clean Ru(0001), reaction Ru(PhEt)(Et-chd) → Ru(PhEt)* + Et-chd* (Ru(PhEt)(Et-chd) = (1-ethyl-1,4-cyclohexadiene)(ethylbenzene)ruthenium) at a full inhibitor layer of trimethoxy(propyl)silane (bound by Si(nPr)(OMe)3 → SiC6H15O3* + ½ H2; 1.9 per nm²), less one molecule per cell,, 1.57 nm² surface unit cell, gas-phase pressure of 10 Pa by transition-state theory on optB88-vdW//r2SCAN+rVV10 (remark: not checked against measurements; a by-product's leaving isn't counted; an upper limit; with estimated vibrations) → log10 of the net rate per site in s⁻¹, ignoring competing reactions (150 °C) 4.2, log10 of the net rate per site in s⁻¹, ignoring competing reactions (250 °C) 4.1, log10 of the net rate per site in s⁻¹, ignoring competing reactions (350 °C) 4.1
dried amorphous SiO2, with strained, exposed Si and 1.4 free OH per nm², reaction GeH4 → GeH3* + H* (with the H going to the surface's O, opening one of the surface's Si-O bonds), 1.45 nm² cell, gas at 10 Pa by transition-state theory on r2SCAN+rVV10 (remark: this method missed its lab check on sticking probabilities; one patch of a glass that a learned potential made; the slab has a lower form) → log10 of the net rate per site in s⁻¹, ignoring competing reactions (150 °C) -9.8, log10 of the net rate per site in s⁻¹, ignoring competing reactions (250 °C) -7.5, log10 of the net rate per site in s⁻¹, ignoring competing reactions (350 °C) -5.9, log10 of the net rate per site in s⁻¹, ignoring competing reactions (450 °C) -4.9
clean W(110), reaction Hf(NMe2)4 → Hf(NMe2)3* + NMe2* (Hf(NMe2)4 = tetrakis(dimethylamido)hafnium) at a full inhibitor layer of ethanol (bound by EtOH → C2H5O* + ½ H2; 6.7 per nm²), less one molecule per cell,, 1.48 nm² surface unit cell, gas-phase pressure of 10 Pa by transition-state theory on r2SCAN+rVV10 (remark: not checked against measurements; from a constrained structure, not a true saddle; the final products' energy is unknown; the reference layer relaxed to a lower form; with estimated vibrations) → log10 of the net rate per site in s⁻¹, ignoring competing reactions (150 °C) -33.5, log10 of the net rate per site in s⁻¹, ignoring competing reactions (250 °C) -28.5, log10 of the net rate per site in s⁻¹, ignoring competing reactions (350 °C) -25.0
amorphous Si3N4 with 4.3 NH2 and 4.3 NH per nm², reaction N-H* + SiMe3(NMe2) → N-SiMe3* + HNMe2 (SiMe3(NMe2) = (dimethylamino)trimethylsilane), 1.16 nm² cell, gas at 10 Pa by transition-state theory on HSE06-D3(BJ)//r2SCAN+rVV10 (remark: r2SCAN+rVV10 missed its lab check on sticking probabilities; its edge-sharing tetrahedra may be unusually reactive; one patch of a glass that a learned potential made; the slab has a lower form) → log10 of the net rate per site in s⁻¹, ignoring competing reactions (150 °C) -10.2, log10 of the net rate per site in s⁻¹, ignoring competing reactions (250 °C) -8.7, log10 of the net rate per site in s⁻¹, ignoring competing reactions (350 °C) -7.6, log10 of the net rate per site in s⁻¹, ignoring competing reactions (450 °C) -6.8
amorphous Al2O3 with 7.2×10¹⁴ OH/cm², reaction O-H* + Ru(EtCp)2 → O-Ru(EtCp)* + EtCpH (Ru(EtCp)2 = bis(ethylcyclopentadienyl)ruthenium) at a full inhibitor layer of aniline (bound by aniline + OH* → C6H6N* + H2O; 4.5 per nm²), less one molecule per cell,, 1.11 nm² surface unit cell, gas-phase pressure of 10 Pa by transition-state theory on rev-vdW-DF2//r2SCAN+rVV10 (remark: not checked against measurements; a surface atom is drawn up, over an unknown barrier; crowded by its periodic images; from a constrained structure, not a true saddle; one patch of a glass that a learned potential made; the final products' energy is unknown; the slab has a lower form; with estimated vibrations) → log10 of the net rate per site in s⁻¹, ignoring competing reactions (150 °C) -49.6, log10 of the net rate per site in s⁻¹, ignoring competing reactions (250 °C) -40.6, log10 of the net rate per site in s⁻¹, ignoring competing reactions (350 °C) -34.5